DFT (r2SCAN) gives interstitial Na at the 30° Shockley partial in Si (Fd-3m) (Burgers vector 1/6⟨112⟩, line along ⟨110⟩, glide plane (111), core structure: glide set, with its core atoms paired along the line, one defect per 15.4 Å of line) a distance from Na to its nearest atom (at the core, charge +1) of 2.75 Å, a Löwdin charge of Na (at the core, charge +1) of 0.77 e, a distance of its best site from the core's centre (charge +1) of 0.9 Å and an excess Voronoi volume of its best site in the clean core (charge +1) of 3.1 %.
DFT (r2SCAN) gives Na on Zn's site at the Zn core of the 30° Shockley partial in ZnSe (F-43m) (Burgers vector 1/6⟨112⟩, line along ⟨110⟩, glide plane (111), core structure: glide set, unreconstructed, one defect per 16.0 Å of line) a distance from Na to its nearest atom (in the bulk, charge -1) of 2.67 Å and a Löwdin charge of Na (in the bulk, charge -1) of 0.62 e.